Simulation summary

Task: estimate the rev-vdW-DF2 result for pyridine adsorbed on W(110), with half a layer of O in threefold hollows (2×1) (coverage 0.88 per nm², intact).
Answer: shortest bond from adsorbate N to surface W 2.30 Å